First-principles data

According to r²SCAN, Cl on O's site next to N on O's site in Cu2O in Pn-3m (charge 0) (remark: such values missed their lab check, which had only other elements) has a Cu 2p initial-state CLS (binding-energy scale, perfect-crystal reference) of one atom at a distance of 1.0 Å from the defect centre of 0.06 eV, a Cu 2p initial-state CLS (binding-energy scale, perfect-crystal reference) of one atom at a distance of 2.3 Å from the defect centre of 0.10 eV, a Cu 2p initial-state CLS (binding-energy scale, perfect-crystal reference) of one atom at a distance of 2.4 Å from the defect centre of 0.11 eV, a Cu 2p initial-state CLS (binding-energy scale, perfect-crystal reference) of one atom at a distance of 2.5 Å from the defect centre of 0.05 eV, a Cu 2p core-electron binding energy shift ΔCEBE referenced to defect-free bulk (initial-state model, mean of 2 atoms at a distance of 3.1 Å from the defect centre) of -0.04 eV and a Cu 2p initial-state CLS (binding-energy scale, perfect-crystal reference) of one atom at a distance of 3.3 Å from the defect centre of -0.04 eV.